DFT (r2SCAN) gives PdNiLa2As2 (P-6m2, #187) a colour CIELAB (L*) of 73, a colour CIELAB (a*) of -1, a colour CIELAB (b*) of 9 and a colour CIELAB (C*) of 9.